crystal, space group, functional, result
hexagonal PtB (platinum monoboride), "P6_3/mmc, hexagonal", DFT (r2SCAN), photon-energy span of the optically clear window above the lowest-lying plasmon mode 0.00 eV; width of the hyperbolic energy window 0.00 eV; plasma energy (minimum over polarisation directions) 7.19 eV; −Re(ε)/Im(ε) at a wavelength of 633 nm 0.00
tetragonal BiSrI, "P4/nmm, tetragonal", r2SCAN+rVV10, photon-energy span of the optically clear window above the lowest-lying plasmon mode 0.00 eV; width of the hyperbolic energy window 2.08 eV; CIELAB chroma C*ab 48; CIE 1976 lightness (L*) 77; CIE a* 6; CIELAB b* 48
tetragonal AcTe2, "P4/nmm, tetragonal", r2SCAN+rVV10, photon-energy span of the optically clear window above the lowest-lying plasmon mode 0.00 eV; width of the hyperbolic energy window 1.49 eV; CIELAB chroma C*ab 15; CIE 1976 lightness (L*) 49; CIE a* 11; CIELAB b* -10
PdBr2F, Immm, r2SCAN+rVV10, photon-energy span of the optically clear window above the lowest-lying plasmon mode 3.63 eV; width of the hyperbolic energy window 0.89 eV; plasma energy (minimum over polarisation directions) 1.96 eV; −Re(ε)/Im(ε) at a wavelength of 1550 nm 2.19; reflectivity R(λ = 1550 nm) 45 %
cubic Zr4CN3, "Pm-3m, cubic", DFT (r2SCAN), photon-energy span of the optically clear window above the lowest-lying plasmon mode 0.00 eV; width of the hyperbolic energy window 0.00 eV; CIELAB chroma C*ab 70; CIE 1976 lightness (L*) 88; CIE a* -7; CIELAB b* 69
LiMg2Au, Fm-3m, DFT (r2SCAN), photon-energy span of the optically clear window above the lowest-lying plasmon mode 0.00 eV; width of the hyperbolic energy window 0.00 eV; CIELAB chroma C*ab 51; CIE 1976 lightness (L*) 90; CIE a* -5; CIELAB b* 50
rhombohedral Ag3S8, "R-3, rhombohedral", DFT (r2SCAN), photon-energy span of the optically clear window above the lowest-lying plasmon mode 0.00 eV; width of the hyperbolic energy window 0.00 eV; CIELAB chroma C*ab 45; CIE 1976 lightness (L*) 44; CIE a* 42; CIELAB b* 17
tetragonal BiSrKBr2, "P4/nmm, tetragonal", DFT (r2SCAN), photon-energy span of the optically clear window above the lowest-lying plasmon mode 0.23 eV; width of the hyperbolic energy window 2.02 eV; CIELAB chroma C*ab 57; CIE 1976 lightness (L*) 71; CIE a* 14; CIELAB b* 55
hexagonal TaBaS3, "P6_3/mmc, hexagonal", r2SCAN+rVV10, photon-energy span of the optically clear window above the lowest-lying plasmon mode 0.86 eV; width of the hyperbolic energy window 0.44 eV; CIELAB chroma C*ab 6; CIE 1976 lightness (L*) 61; CIE a* -5; CIELAB b* -3
hexagonal Ta2CS2 (tantalum carbosulfide), "P6_3/mmc, hexagonal", DFT (r2SCAN), photon-energy span of the optically clear window above the lowest-lying plasmon mode 0.24 eV; width of the hyperbolic energy window 0.22 eV; CIELAB chroma C*ab 3; CIE 1976 lightness (L*) 72; CIE a* -1; CIELAB b* 3
trigonal ThCl2 (thorium dichloride), "P-3m1, trigonal", r2SCAN+rVV10, photon-energy span of the optically clear window above the lowest-lying plasmon mode 0.00 eV; width of the hyperbolic energy window 1.44 eV; CIELAB chroma C*ab 40; CIE 1976 lightness (L*) 70; CIE a* 8; CIELAB b* 39
AgSrO2, P4/mmm, r2SCAN+rVV10, photon-energy span of the optically clear window above the lowest-lying plasmon mode 0.00 eV; width of the hyperbolic energy window 1.75 eV; CIELAB chroma C*ab 36; CIE 1976 lightness (L*) 59; CIE a* 28; CIELAB b* 22